- MgO [Fm-3m, #225], point defect H_i, charge -1: DFT-r2SCAN (remark: such values missed their lab check, which had only other elements; the frozen core may make Mg's shifts 10 to 20% too large) initial-state Mg 2p BE shift vs. the perfect crystal (avg. of 4 atoms, 1.8 Å from defect center) -0.36 eV, initial-state Mg 2p BE shift vs. the perfect crystal (avg. of 4 atoms, 3.5 Å from defect center) -0.58 eV